{"compound": "RuSb", "space_group": "Pnma, no. 62", "method": "HSE06", "remark": "not checked against measurements; this method has a lower state, which isn't used", "product of bulk resistivity and electron mean free path for current along a, with constant mean free path [×10⁻¹⁶ Ω m²]": 16.6, "ρλ along the b axis at constant λ [×10⁻¹⁶ Ω m²]": 9.75, "ρ₀λ product along c (constant mean free path approximation) [×10⁻¹⁶ Ω m²]": 15.9, "(ρ₀λ)_avg, average over transport directions, constant mean free path [×10⁻¹⁶ Ω m²]": 13.3}
{"compound": "low quartz (SiO2)", "system": "Zr–H defect pair (Zr_Si–H_i), charge +1, C1 symmetry, atom: the defect's H, with 1 O as neighbours", "method": "r2SCAN", "H...O separation to the closest acceptor toward which the O-H bond is directed [Å]": 1.94, "O···O distance to the nearest acceptor that the O–H bond points toward [Å]": 2.92, "O-H···O angle to the nearest acceptor that the O-H bond points toward [degrees]": 173}
{"compound": "amorphous indium zinc oxide with an atomic In:Zn ratio of 2:1", "system": "Zn atom (bonded to 4 O; 3.46 Å from the defect) at an O vacancy holding two H (charge 0; as two H on metals; the missing O was bonded to 2 In and 2 Zn; nearest metals In at 2.1 Å, Zn at 2.2 Å, Zn at 2.3 Å, In at 2.3 Å and Zn at 3.3 Å)", "method": "r2SCAN", "remark": "such values missed their lab check; a learned potential made the glass", "nuclear quadrupole coupling constant C_Q of ⁶⁷Zn [MHz]": 38.5, "ηQ": 0.21}
{"compound": "lanthanum- and aluminum-doped Pca2_1 HfO2 with the two dopants on 6.25% and 6.25% of the cation sites respectively and 3.12% of the O sites vacant for charge compensation", "system": "cell and ions relaxed to zero stress, single Hf28La2Al2O62 SQS cell", "method": "r2SCAN+rVV10", "remark": "the polar phase is strongly distorted", "O effective coordination number": 3.2, "average bond length of O [Å]": 2.108}
{"compound": "clean NiAl(110) slab", "system": "surface Al atom (bonded to 6 Ni and 4 Al, and to Cl of the adsorbate; level with the adsorbate-free surface's top heavy atom; one of 4 alike) beside reacted Cl2 (split into 2 × Cl (on Al and Ni)), adsorbate coverage of 1.08 per nm²", "method": "r2SCAN ΔSCF on r2SCAN+rVV10 geometries", "remark": "its lab check passed, but had no case like this; other products may be lower", "Al 2p3/2 CLS relative to the substrate component [eV]": 0.18, "initial-state contribution to the Al 2p3/2 core-level shift relative to the substrate peak [eV]": 0.46, "core-hole screening contribution to the Al 2p3/2 BE shift relative to the substrate signal [eV]": -0.28}
{"compound": "Si–H bond cleavage in the silicon cluster model Si(SiH3)3-H by H2F3⁻ in aqueous solution", "system": "3 added explicit waters, c(etchant) = 1 mol/L, along the associative path", "method": "ωB97M-V/SMD//B3LYP-D4", "remark": "this method missed its lab check; the change with temperature is unreliable", "Gibbs free energy barrier at 80 °C (largest rise from the reactants or any preceding minimum) [kJ/mol]": 97.6, "log10 k (Eyring, per bond, k in s⁻¹, 80 °C, 1 M etchant)": -1.6}
{"compound": "bilayer of GaSe-type In2SSe (Se-In-In-S from the bottom) on InSe in AbbA AbbA stacking", "system": "sites labeled bottom to top, uppercase for anions and lowercase for cations, strained to the same lattice parameter", "method": "HSE06-D3(BJ) on r2SCAN+rVV10 geometries", "remark": "not checked against measurements", "out-of-plane potential difference (top minus bottom, in vacuum) [mV]": -181.9}
{"compound": "amorphous indium zinc oxide with an atomic In:Zn ratio of 1:1", "system": "O atom (bonded to 1 In and 3 Zn; 3.41 Å from the defect) at interstitial H (charge -1; as H on metal; nearest metals Zn at 1.8 Å, In at 1.9 Å, Zn at 2.0 Å, Zn at 3.0 Å and In at 3.1 Å)", "method": "r2SCAN", "remark": "not checked against measurements; a learned potential made the glass; it may ionize in a larger cell; usually not the lowest form at this charge; without the cell's charged background, about 0.2 eV higher per unit of positive charge; with the core hole its sign may differ", "ΔEB(O 1s, initial state) with respect to the pristine-film O average [eV]": 0.00, "defect-induced initial-state shift in the O 1s binding energy of the same atom [eV]": 0.07}
{"compound": "Ni(EtCp)2 adsorbed on bare Cu(111)", "system": "coverage 0.67 per nm², reacted: split into NiC7H9 (on Cu) and C7H9 (on Cu), 5 Ni-C bonds opened", "method": "r2SCAN+rVV10", "remark": "this method missed its lab check; other products may be lower", "reactive chemisorption energy, gas-phase reference (negative = exothermic) [eV]": -2.54}
{"compound": "the reaction cyclo[CCCCH(O)CHCH]* → CCHCHCH(O)CC* on Mo(321)", "method": "rev-vdW-DF2", "remark": "the barrier may be too low, as DFT didn't follow the whole path", "r‡(C–C), breaking bond [Å]": 2.06, "transition-state imaginary-mode wavenumber with immobile slab atoms, sign dropped [cm-1]": 138, "net Bader charge of the adsorbate at the transition state [e]": -2.98, "zero-point energy correction to the forward activation energy [eV]": -0.06}
{"compound": "unmodified Cu2O (111) surface", "system": "ordered monolayer of the phosphonic acid C11H25O3P (R-PO(OH)2 → RPO3H* + H*, R = undecyl, H* on a surface anion)", "method": "rev-vdW-DF2", "remark": "not checked against measurements; a non-stoichiometric surface may be more stable; a small difference, which magnifies errors; at one density or more, not every molecule is bonded to the surface; at one density or more, protons moved, so the layer isn't quite the equation's product; at one density or more, includes a rearrangement of the surface", "reaction energy ΔEr per molecule inserted into the monolayer (from 3.23 to 4.84 molecules/nm², negative if downhill) [eV]": -2.3}
{"compound": "amorphous AlN", "system": "one Ar atom", "method": "r2SCAN on r2SCAN+rVV10 geometries", "remark": "not checked against measurements; a learned potential made the glass; in some cells a lower path may be missing, or one of the path's saddles is unconfirmed, so the barrier may be too low, or counted from a lower form of the glass", "median diffusion barrier over 5 cells (highest point on the lowest-barrier path through the glass, relative to the lowest-energy site) [eV]": 4.94}
{"compound": "the reaction SiCl2N(CH3)2* → SiClN(CH3)2* + Cl* on Ru/Si-terminated CsCl-type RuSi(110)", "method": "rev-vdW-DF2", "remark": "this method missed its lab check", "reaction barrier measured from the adsorbed reactant [eV]": 0.54}
{"compound": "surface reaction CH3C(O)2CHC(CH3)O(ads) → acac(ads) + O(ads) on Co(0001)", "system": "acac: acetylacetonate", "method": "optB88-vdW//rev-vdW-DF2", "remark": "not checked against measurements", "reaction energy relative to isolated adsorbed species, without coadsorbate interactions [eV]": -0.86}
{"compound": "reaction 2 Ni(acac)2(g) + 1/2 Si2Cl6(g) + 31/2 H2(g) → Ni2Si(s) + 10 C2H4(g) + 3 HCl(g) + 8 H2O(g)", "system": "acac: acetylacetonate", "method": "r2SCAN+rVV10//rev-vdW-DF2", "remark": "this method missed its lab check, putting depositions too far uphill", "electronic reaction energy ΔEr [eV]": 2.01, "reaction free energy ΔG(T = 200 °C, pi = 1 bar for each gas) [eV]": -0.56, "reaction free energy ΔG(T = 300 °C, pi = 1 bar for each gas) [eV]": -1.44, "reaction free energy ΔG(T = 400 °C, pi = 1 bar for each gas) [eV]": -2.25}
{"compound": "dissociative attachment process e + CClBr2I → Cl⁻ + CBr2I in the gas phase", "method": "r2SCAN-D4//ωB97X-D3(BJ)", "remark": "not checked against measurements", "thermodynamic energy threshold E_thr at 0 K [eV]": -0.88}